First-principles data

B1 aluminum nitride(001) surface (4.0 Å thick film) was studied in PET-OMat-S (machine-learned potential), where its surface energy equals 1.27 J/m².
FePdAs2Se2(100) surface (P2_1, No. 4) (5.8 Å thick film) was studied in PBEsol (remark: doubtful), where its surface energy equals 0.93 J/m².